DFT results

HfTaC2 (P4/mmm, No. 123), lattice fixed to that of TiTaC2
functional: LDA (VWN)
density of states within about 0.2 eV of the Fermi level: 0.257 states/eV per atom
mean Fermi velocity: 8.105 10⁵ m/s

ordered Hf0.5Zr0.5Se1.5Te0.5 (P3m1, No. 156), ε_biax = +1% in the (0001) plane
functional: r²SCAN+rVV10
density of states within about 0.2 eV of the Fermi level: 0.113 states/eV per atom

TiWC2 (P4/mmm, No. 123)
functional: DFT-r2SCAN
density of states within about 0.2 eV of the Fermi level: 0.360 states/eV per atom
mean Fermi velocity: 7.316 10⁵ m/s
shear modulus (Hill average): 234.7 GPa
Young's modulus (Hill average): 569.7 GPa
elastic constant C11: 634.4 GPa
elastic constant C12: 228.1 GPa

Cu2In5 (I4/mmm, No. 139)
functional: DFT-PBE
density of states within about 0.2 eV of the Fermi level: 0.446 states/eV per atom

PdAl (Pm-3m, No. 221), lattice fixed to that of PdIn
functional: MS2
density of states within about 0.2 eV of the Fermi level: 0.358 states/eV per atom
mean Fermi velocity: 9.440 10⁵ m/s

CuSnF6 (R-3, No. 148)
functional: DFT (LDA)
density of states within about 0.2 eV of the Fermi level: 0.528 states/eV per atom
spin polarisation near the Fermi level: -100 %
largest spin moment on one atom: 0.757 μB

MgAl (R-3m, No. 166)
functional: MS2
density of states within about 0.2 eV of the Fermi level: 0.419 states/eV per atom
mean Fermi velocity: 11.53 10⁵ m/s

Hf3Ti3C4 (P3m1), at 8 GPa
functional: DFT (LDA)
density of states within about 0.2 eV of the Fermi level: 0.419 states/eV per atom

CoNiSi (P3m1, No. 156)
functional: DFT-PBEsol
density of states within about 0.2 eV of the Fermi level: 0.720 states/eV per atom

BeSiN2 (P-6m2, No. 187)
functional: DFT (LDA)
density of states within about 0.2 eV of the Fermi level: 0.103 states/eV per atom

Ti3Se4 (C2/m, No. 12), [001], [010] shear strain component = +1.5%
functional: DFT-PBEsol
density of states within about 0.2 eV of the Fermi level: 0.840 states/eV per atom
largest spin moment on one atom: 0.000 μB
energy relative to the unstrained cell: 0.662 meV/atom
shear stress: 0.759 GPa

Sn3Sb2 (Pn-3m, No. 224), lattice fixed to that of Sn3As2
functional: DFT-PBEsol
remark: doubtful: the k-mesh, or the interpolation on it, may be too coarse
density of states within about 0.2 eV of the Fermi level: 0.422 states/eV per atom